Simulation summary

| Compound | Case | Method | Remark | Electron affinity (EA) [eV] |
|---|---|---|---|---|
| GaSe | sheet, on the lattice of GaTe | DFT-PBEsol | - | 4.73 |
| GaS | sheet | DFT (LDA) | - | 3.81 |
| GeSb2SeTe3 | free-standing 2D crystal, +1% biaxial strain in its plane | DFT-PBEsol | doubtful | 4.10 |
| bismuth sulfide (Bi2S3) | free-standing 2D crystal, +2% biaxial strain in its plane | DFT-PBEsol | - | 4.65 |
| ZrTiSeS3O2 | free-standing 2D crystal, +2% biaxial strain in its plane | DFT-PBEsol | doubtful | 4.60 |
| ZrNCl | sheet, +2.4% biaxial strain in its plane | revPBE | - | 4.87 |
| AsCl3 | free-standing 2D crystal | DFT-PBE | - | 4.34 |
| ordered W0.5Mo0.5S2 | free-standing 2D crystal, +0.5% biaxial strain in its plane | DFT-PBE | - | 4.20 |
| GeBi2S2Te2 | free-standing 2D crystal, +3.2% uniaxial strain in its plane, at right angles to a shortest lattice vector | DFT-HSE06 | doubtful | 4.79 |
| HfZrSeS3O2 | free-standing 2D crystal, -2% biaxial strain in its plane | DFT-PBE | doubtful | 4.09 |
| ordered SiAs0.5P0.5 | free-standing 2D crystal, +2% biaxial strain in its plane | DFT-HSE06 | doubtful | 3.80 |
| Sb2SeTe2 | free-standing 2D crystal, +1.5% biaxial strain in its plane | DFT-r2SCAN | doubtful | 4.80 |